Calculated properties

DFT-PBEsol predicts that RuNbCN (No. 160) has a lowest zone-center optical phonon frequency (negative if imaginary) of 187.3 cm⁻¹.
PET-OMat-S (machine-learned potential) predicts that AuAg<sub>2</sub>In (No. 187) has a lowest zone-center optical phonon frequency (negative if imaginary) of 50.85 cm⁻¹.
DFT-PBEsol gives rhombohedral potassium metaniobate (No. 160) (at p = 2 GPa) a lowest zone-center optical phonon frequency (negative if imaginary) of 178.9 cm⁻¹, an average κ<sub>L</sub> at 300 K of 8.798 W/m-K, a lattice thermal conductivity κ<sub>⊥</sub> (normal to c) at 300 K of 8.817 W/m-K, a c-axis lattice thermal conductivity at 300 K of 8.760 W/m-K and an isotropic average of the lattice thermal conductivity tensor at 300 K in the absence of isotopic disorder of 8.851 W/m-K. When KNbO3 (orthorhombic, Amm2) at ambient pressure is measured, the thermal conductivity is 4 W/(m K).
PET-OMat-S (machine-learned potential) predicts that K<sub>2</sub>CdCl<sub>4</sub> (No. 139) has a lowest zone-center optical phonon frequency (negative if imaginary) of -26.78 cm⁻¹.